First-principles data

Q: What does r²SCAN+rVV10 give for ordered W0.75Mo0.25Te0.5Se0.5S (P3m1, no. 156)?
A: The W 5d partial density of states at the Fermi level per eV per W atom is 0.015, the Mo 4d partial density of states at the Fermi level per eV per Mo atom is 0.20, the Te 5s partial density of states at the Fermi level per eV per Te atom is 0.00, the Te 5p partial density of states at the Fermi level per eV per Te atom is 0.20, the Se 4p partial density of states at the Fermi level per eV per Se atom is 0.00 and the S 3p partial density of states at the Fermi level per eV per S atom is 0.007.

Q: What does r²SCAN give for SrTaS3 (Pnma)?
A: The Sr 4d partial density of states at the Fermi level per eV per Sr atom is 0.028, the Ta 5d partial density of states at the Fermi level per eV per Ta atom is 0.65 and the S 3p partial density of states at the Fermi level per eV per S atom is 0.059.

Task: estimate the r²SCAN result for GaZn7Pt4 (P-1, no. 2).
Answer: Pt 5d partial density of states at the Fermi level per eV per Pt atom 0.20, Zn 3d partial density of states at the Fermi level per eV per Zn atom 0.008, Ga 4s partial density of states at the Fermi level per eV per Ga atom 0.052 and Ga 4p partial density of states at the Fermi level per eV per Ga atom 0.42

Q: What does r²SCAN give for U2Rh2In (P4/mbm)?
A: The U 6d partial density of states at the Fermi level per eV per U atom is 0.41, the U 5f partial density of states at the Fermi level per eV per U atom is 1.40, the Rh 4d partial density of states at the Fermi level per eV per Rh atom is 0.25, the In 5s partial density of states at the Fermi level per eV per In atom is 0.037 and the In 5p partial density of states at the Fermi level per eV per In atom is 0.23.